Simulation summary

compound  system  method  remark  result
the gas-phase reaction Se(NiPr2)2 → SeH(NiPr2) + iPrN=CMe2  -  r²SCAN-D4//PBE0-D3(BJ)  not checked against measurements  ΔH‡ (298 K), one step 124.3 kJ/mol
amorphous InGaZnO4 of low density (5.24 g/cm³)  O atom (bonded to 2 Ga and 1 Zn; 3.58 Å from the defect) at interstitial H (charge -1; as a hydroxyl; nearest metals Zn at 2.7 Å, In at 2.7 Å, Ga at 3.0 Å, Ga at 3.1 Å and In at 3.2 Å)  r²SCAN  such values missed their lab check; a learned potential made the glass; metals trap two of the electrons, and in HSE06 such forms are almost never as stable as charge +1; includes a lasting rearrangement of the glass  oxygen-17 quadrupolar coupling C_Q 4.55 MHz; quadrupolar asymmetry parameter η<sub>Q</sub> 0.73